DFT results

Task: estimate the the bands' velocities (r2SCAN, with PBEsol's spin-orbit correction) result for Lu3As2Se [I4/mmm, no. 139] (spin-orbit: if heavy).
Answer: ħω_p (r2SCAN, incl. any SOC correction) 4.50 eV

Task: estimate the r²SCAN result for the (011) surface plane of AgGeSbSe3 [P2_1/c, no. 14].
Answer: surface energy γ 0.21 J/m^2

Task: estimate the r²SCAN result for Pt2LaNaO6 [P2_1/m, no. 11].
Answer: formation enthalpy -1.60 eV per atom

Q: What does r2SCAN+U give for SnMnGeO6 [P312, no. 149]?
A: The volumetric mass density is 6.25 g cm⁻³ and the formation energy ΔEcp relative to the most competing phases is 15 meV/atom.

Q: What does r²SCAN give for MgNaRbCl4 [Pnma, no. 62]?
A: The volumetric mass density is 2.04 g cm⁻³, the formation energy ΔEcp relative to the most competing phases is 47 meV/atom and the cohesive energy per atom is 3.40 eV per atom.

Task: estimate the Boltzmann equation in PET-OMat, on a structure that the potential relaxed and DFT didn't result for Ni3Mg8O12 [P3_112, no. 151] (temperature: 300).
Answer: ratio of coherences' conductivity κC to total lattice thermal conductivity at room temperature (Boltzmann equation, machine-learned force field) 23.64 %, Γ_4ph/Γ_total of heat-carrying modes (300 K, BTE, ML potential) 6.3 %, thermal-conductivity-weighted median phonon mean free path at room temperature from the BTE with a machine-learning interatomic potential 16.0 nm, κL along a at room temperature (MLIP, BTE) 5.94 W/mK, κph,b (300 K, MLIP + BTE) 5.94 W/mK and c-axis lattice thermal conductivity at room temperature from the Boltzmann transport equation with a machine-learned potential 3.28 W/mK

Task: estimate the r²SCAN result for Cs8AuTl3In8 [R-3c].
Answer: computed band-gap energy 0.69 eV

Q: What does r2SCAN+rVV10, from the optical spectrum give for In3Se4 [R-3m, no. 166] (wavelength: 633, thickness: 10)?
A: The ωp,intra is 3.38 eV.

Task: estimate the r2SCANh result for CsGeBi [C222_1, no. 20].
Answer: computed band-gap energy 2.23 eV

Q: What does r²SCAN give for TaDyPb2O6 [P2_1/c, no. 14]?
A: The incompressibility is 110 GPa.

Task: estimate the Boltzmann equation in PET-OMat, on a structure that the potential relaxed and DFT didn't result for Pd4NiO5 [P4_2/m, no. 84] (temperature: 300) (remark: without scattering by spins).
Answer: directionally averaged lattice contribution to the thermal conductivity at room temperature (MLFF + BTE) 42.73 W/mK, κph at room temperature along the most thermally conductive direction, from the BTE using a machine learning potential (MLP) 47.76 W/mK, min. principal κL (300 K, BTE, MLIP) 40.22 W/mK, ratio of largest to smallest principal lattice thermal conductivity at room temperature from the phonon Boltzmann equation with a machine-learnt potential 1.19, average lattice thermal conductivity without isotope scattering at room temperature from the Boltzmann transport equation with a machine-learned interatomic potential 46.55 W/mK and κL along a at room temperature (MLIP, BTE) 40.22 W/mK

Q: What does r²SCAN give for potassium lanthanum tungstate [I-4, no. 82]?
A: The static εr is 10.8.

Task: estimate the BSE on r2SCAN result for CsNaY3(O2)F9 [Ama2] (element: O).
Answer: energy of the first O K-edge peak below the conduction band minimum (BSE) 5.9 eV and O K-edge linear dichroism 18.10 Mb

Q: What does r2SCAN+U give for MoO5S [P4/n, no. 85]?
A: The cell volume per atom is 11.5 Å^3/atom.

Task: estimate the r²SCAN result for the (111) surface plane of VCsN2 [Fd-3m, no. 227].
Answer: surface energy γ 1.12 J/m^2

Task: estimate the r2SCAN+U result for V2NiO5 [Cmcm, no. 63].
Answer: formation enthalpy -2.11 eV per atom